First-principles data

HSE06+D3(BJ) run on trigonal Ta2CSeTe (space group No. 156) finished: calculated bandgap energy = 0.00 eV
hybrid DFT (HSE06) run on CaMoSiO5 (space group C2/c), Bi substituting for Si, 1 in 4 (remark: doubtful: the run may have ended in a false, metastable or unconverged electronic or spin state) finished: calculated largest eigenvalue gap in the neighborhood of the Fermi level = 0.347 eV, calculated ε(lowest unoccupied) − ε(highest occupied) = 0.000 eV, maximum local spin moment = 1.131 μ_B
DFT (r2SCAN) run on Pd2Te, (001) film, about 12 Å thick, with Pt for the outermost Pd finished: work function Φ = 4.87 eV
HLE17 run on rhombohedral GeBi2S4 (space group No. 166), atomically thin sheet, 1L finished: calculated bandgap energy = 1.58 eV